DFT results

Compound & Symmetry & Functional & net magnetic moment μ [μB/atom] \\
\hline
VO2 & I4/mmm, #139 & DFT (PBEsol) & 0.32 \\